compound, space group, system, theory, remark, result
"hydroxylated α-cristobalite SiO2(101) (single silanols, 4.9 OH/nm²)", -, "band of the Si-O stretch of OH bonded to Ru and Si (mixed with the bend of CH bonded to two C and Ru; one mode per cell) at the reacting site before the step O-Ru(C5H5)* + H2O + H2O → O-Ru(OH)* + CpH + H2O (earlier: RuCp2 binds at O-H and loses Cp as CpH), 1.6 nm² per periodic cell", r2SCAN+rVV10, such values missed their lab check in r2SCAN+rVV10, vibrational frequency in the harmonic approximation 863 cm⁻¹
amorphous InGaZnO4 with 6.9 OH per nm², -, "band of the rock of SiH3 bonded to O (2 modes per cell) at the reacting site before the step O-H* + O-SiH3* → (O)2SiH2* + H2 (earlier: SiH3(NiPr2) binds at O-H and loses NiPr2 as HNiPr2), 1.2 nm² cell", r2SCAN+rVV10, "such values missed their lab check in r2SCAN+rVV10; one small patch, and a learned potential made the glass", "mean harmonic wavenumber weighted by IR intensity 730 cm⁻¹; harmonic freq. (deuterated, H → D) 560 cm⁻¹"
bare silicon (001) surface with a 2×1 reconstruction, -, "band of the symmetric Si-C stretch of C bonded to four Si (mixed with the motion of the slab's own bonds; skeletal bend at C bonded to four Si; one mode per cell) at the reacting site after the step SiH2Cl2(g) → SiHCl2* + H* (at the two atoms of one dimer (bare Si and bare C)), 2.4 nm² per periodic cell", rev-vdW-DF2, the product may have lower forms, vibrational frequency in the harmonic approximation 562 cm⁻¹
bare Ru(0001), -, "band of the symmetric Ru-C stretch of CH3 bonded to three Ru (2 modes per cell) at the reacting site before the step AlMe2* → AlMe* + Me* (earlier: AlMe3 monomer dissociates at its bond to Me), 1.0 nm² cell", PBEsol, "such values missed their lab check in r2SCAN+rVV10; one Me had left the Al atom beforehand, which the equation doesn't show; other bonds also changed, which the equation doesn't show", mean harmonic wavenumber weighted by IR intensity 407 cm⁻¹
hydroxylated α-Al2O3(0001) surface with 15.3 bridging OH groups per nm², -, "band of the Al-O stretch of OH bonded to two Al (2 modes per cell) at the reacting site after the step O-SiMe3* + ZnEt2 → O-ZnEt* + SiMe3Et (earlier: SiMe3(NMe2) binds at O-H and loses NMe2 as HNMe2), 1.4 nm² per periodic cell", rev-vdW-DF2, "such values missed their lab check in r2SCAN+rVV10; the product may have lower forms; less sure, as it couples to atoms that were held", mean harmonic wavenumber weighted by IR intensity 646 cm⁻¹
clean Mo(110), -, "band of the rock of CH3 bonded to Ga and Mo (the higher in wavenumber of 2 such; one mode per cell) at the reacting site after the step GaMe3 → GaMe2* + Me*, 1.1 nm² per periodic cell", PBEsol, such values missed their lab check in r2SCAN+rVV10; the product may have lower forms, vibrational frequency in the harmonic approximation 646 cm⁻¹
β-phase Si3N4 (0001) surface with areal densities of 6.0 NH2/nm² and 6.0 NH/nm², -, "band of the Si-N stretch of NH2 bonded to Si (3 modes per cell) at the reacting site before the step N-H* + RuCp2 → N-Ru(C5H5)* + CpH, 1.5 nm² per periodic cell", PBEsol, such values missed their lab check in r2SCAN+rVV10, mean harmonic wavenumber weighted by IR intensity 827 cm⁻¹
monoclinic hafnia, #14, "substitutional magnesium impurity at the hafnium site complexed with a substitutional sulfur impurity at the oxygen site, charge +2, at a 3-fold site of O, C1 symmetry, local vibrational mode: the 2nd highest of 2, mainly a stretch of O-S", HSE06 at r2SCAN's lattice, "its lab check passed, but had no case like this; may lie within the host's longitudinal optical band", vibrational frequency in the harmonic approximation 876 cm⁻¹
"Ge(100)-(2×1), with one SH and one H on each dimer, and every SH on the same side of the row", -, "band of the symmetric N-C stretch of CH3 bonded to N (3 modes per cell) at the reacting site after the step S-H* + Hf(NMe2)4 → S-Hf(NMe2)3* + HNMe2, 1.3 nm² cell", PBEsol, the product may have lower forms, mean harmonic wavenumber weighted by IR intensity 956 cm⁻¹
4H-silicon carbide, -, "substitutional vanadium impurity at the silicon site complexed with a hydrogen interstitial, 4H polytype, charge -1, nearly C3v symmetry, local vibrational mode: the 2nd highest of 3", RPBE at r2SCAN's lattice, -, vibrational frequency in the harmonic approximation 1232 cm⁻¹